{"formula": "InHgLiF₆", "sg": "P4₂nm", "xc": "r2SCAN", "mean Li Bader volume [Å³]": 3.2, "mean Hg Bader volume [Å³]": 18.1, "mean In Bader volume [Å³]": 11.3, "mean F Bader volume [Å³]": 15.1}
{"formula": "VMoTeSe3", "sg": "P3m1", "xc": "r2SCAN+rVV10", "V/N [Å3/atom]": 22}
{"formula": "AgPdSr₂P₂", "sg": "P6̄m2", "xc": "r2SCAN", "unscreened Drude plasma frequency ħω_p [eV]": 3.70, "unscreened plasma energy (minimum over polarisation directions) [eV]": 0.16, "lowest plasmon energy [eV]": 1.55, "extent of the optically clear region above the plasmon energy [eV]": 0.04, "solar absorptance at zero transmittance [%]": 57, "visible light transmittance of a 10 nm film [%]": 49}
{"formula": "Cs₃Mo₄O₁₆P₃", "sg": "P1", "xc": "r2SCAN+U", "E_hull [meV atom⁻¹]": 21, "density [g/cm^3]": 3.66}
{"formula": "MnHgNa₂I₆", "sg": "R3", "xc": "r2SCAN+U+rVV10", "ΔHf [eV/atom]": -0.9}
{"formula": "Nb₅Sr₅O₁₆", "sg": "Pmn2₁", "xc": "r2SCAN", "Sr 4d partial density of states at the Fermi level per eV per Sr atom": 0.040, "Nb 4d partial density of states at the Fermi level per eV per Nb atom": 0.63, "O 2p partial density of states at the Fermi level per eV per O atom": 0.033}
{"formula": "SnZrRh₂", "sg": "Pmmn", "xc": "r2SCAN", "number of electrons in occupied 5p states per Sn atom": 2.8, "DOS-weighted average of E − EF over occupied Sn 5p states [eV]": -4.02}
{"formula": "Bi₅Ag₂Ca₅", "sg": "C2/m", "xc": "r2SCAN+rVV10", "worst-axis ρ0λ [×10⁻¹⁶ Ω m²]": 82.5}
{"formula": "In₂Pd₉Te", "sg": "P4/mmm", "xc": "r2SCAN", "number of electrons in occupied 5s states per Te atom": 1.8, "DOS-weighted average of E − EF over occupied Te 5s states [eV]": -12.43, "number of electrons in occupied 5p states per Te atom": 3.7, "DOS-weighted average of E − EF over occupied Te 5p states [eV]": -5.49}
{"formula": "BiRhBa₄", "sg": "C2/c", "xc": "r2SCAN", "distance between the nearest barium and rhodium atoms [Å]": 3.16, "distance between the nearest barium and bismuth atoms [Å]": 3.57}
{"formula": "GaAgBa₂S₄", "sg": "P2₁/c", "xc": "r2SCAN+rVV10", "distance between the nearest gallium and sulfur atoms [Å]": 2.26, "distance between the nearest silver and sulfur atoms [Å]": 2.50, "distance between the nearest barium and sulfur atoms [Å]": 3.13}
{"formula": "AgZr₂Sc₂", "sg": "I4/mmm", "xc": "r2SCAN", "interstitial electron count per f.u.": 0.02}
{"formula": "C₄H₁₀BaN₈O₆", "sg": "P1̄", "xc": "r2SCAN+rVV10", "hole density-of-states effective mass [m0]": 19, "NV (300 K) [cm⁻³]": 2.1e+21, "energy offset between the first and second valence bands [eV]": 0.00}
{"formula": "Cu₄PdMg", "sg": "F4̄3m", "xc": "r2SCAN", "V/N [Å3/atom]": 13}
{"formula": "Cu₂Lu₂O₅", "sg": "Pna2₁", "xc": "r2SCAN", "me* [m0]": 9.80}
{"formula": "PdEuAt₄O₁₂", "sg": "C2", "case": "151Eu Mössbauer parameters", "xc": "r2SCAN", "isomer shift (IS) at the Eu site relative to EuF₃ [mm/s]": -9.5, "Eu quadrupole coupling constant [mm/s]": -21.03, "Vzz(Eu) [×10²¹ V/m²]": -16.7, "η of the EFG at Eu": 0.79}
{"formula": "TiGaNa₂Cl₆", "sg": "P1", "xc": "r2SCAN+U+rVV10", "NV (300 K) [cm⁻³]": 5.1e+19, "E(VB) − E(VB−1) in the spin channel of the valence-band maximum [eV]": 0.94, "energy separation between the spin-up and spin-down valence-band maxima [eV]": 0.68}
{"formula": "BaCu3Ge2", "sg": "C2/m", "xc": "r2SCAN", "density of states at the Fermi level [per eV per atom]": 0.38}
{"formula": "perovskite GaDyO₃", "xc": "r2SCAN", "Vzz(Ga) [×10²¹ V/m²]": 1.86, "η of the EFG at Ga": 0.44, "magnitude of the Ga quadrupole coupling constant [MHz]": 7.67, "highest pure quadrupole resonance frequency of gallium [MHz]": 3.96}
{"formula": "MgZrTeO6", "sg": "P-31c", "xc": "r2SCAN", "B0 [GPa]": 121}
{"formula": "Ru₂TaP", "sg": "Cmcm", "xc": "r2SCAN", "CIE L*": 80, "a*": 2, "b* (CIELAB color)": 1, "chroma in the CIE L*a*b* colour space": 2}
{"formula": "Ni₅YP₂", "sg": "Immm", "xc": "r2SCAN", "magnetic moment [μB per atom]": 0.1}
{"formula": "Zn₆Cu₂Mg", "sg": "Immm", "xc": "r2SCAN", "Re εr at 633 nm wavelength": -14, "optical dielectric constant (imaginary part, 633 nm)": 24}
{"formula": "Cs2Li2CeO4", "sg": "C2/m", "xc": "r2SCAN", "mean Cs Bader volume [Å³]": 30.4, "mean Li Bader volume [Å³]": 3.0, "mean Ce Bader volume [Å³]": 16.1, "mean O Bader volume [Å³]": 16.9}